Calculations on Ta(N(CH3)2)4 adsorbed on N-terminated ε-TaN(10-11) with rev-vdW-DF2 yield a minimum adsorbate–surface Ta–N distance of 2.49 Å, a shortest bond from adsorbate Ta to surface Ta of 3.07 Å, a minimum adsorbate–surface N–Ta distance of 2.15 Å, a maximum Ta–N bond distance in the adsorbate of 2.46 Å and a maximum C–N bond distance in the adsorbate of 1.49 Å.